Calculations on rock-salt ScSe with the RPA on two polymorphs (on r²SCAN's orbitals) yield an E_RPA − E_RPA(other polymorph) of 29 meV/atom.

With the RPA on two polymorphs (on r²SCAN's orbitals), we obtain for monoclinic LaVO4 an E_RPA − E_RPA(other polymorph) of -5 meV/atom.

Calculations on delta-WN [P-6m2] with the RPA on two polymorphs (on r²SCAN's orbitals) yield an E_RPA − E_RPA(other polymorph) of 273 meV/atom.